Compound, Symmetry, System, Functional, Remark, Result
amorphous InGaZnO4 with 6.9 OH per nm², -, "band of the skeletal bend at SiH2 bonded to N and O (mixed with the skeletal bend at C bonded to three C and N; rock of CH3 bonded to C; one mode per cell) at the reacting site before the step O-H* + O-SiH2(NHtBu)* → (O)2SiH2* + tBuNH2 (earlier: SiH2(NHtBu)2 binds at O-H and loses NHtBu as tBuNH2), 1.2 nm² cell", PBEsol, "not checked against measurements; one small patch, and a learned potential made the glass; rough, from few k-points", per-cell infrared absorption intensity summed over x and y in the surface plane 20 km/mol
"splitting of surface-bound HCO into surface-bound CH and one oxygen adatom on the silicon/titanium-terminated (131) face of C54 TiSi₂ (a-axis shortest, c-axis longest)", -, -, optB88-vdW//rev-vdW-DF2, the same calculation in rev-vdW-DF2 missed its lab check, "ETS − EIS, with the adsorbed reactant as initial state 0.83 eV"
Pt-Al compound PtAl₂, Fm3̄m, Ca_Pt center, PBEsol on r2SCAN geometries, not checked against measurements, heat of solution of calcium (references: bulk Ca and bulk Pt) 3.55 eV
"H/Ge(001)-(2×1), H-covered everywhere but the reaction site", -, "reaction PHC(CH3)3* → PH2* + CH2C(CH3)2(g) (β-hydride elimination; the group's β H atom goes to the P atom that bore the alkyl) at the two atoms of one dimer (Ge-PHC(CH3)3 and Ge-H), 2.56 nm² cell", r2SCAN+rVV10, not checked against measurements, "overall reaction energy, products separated 1.24 eV; energy of reaction to the adsorbed products (desorption not included) 1.05 eV; E_des (product) 0.20 eV"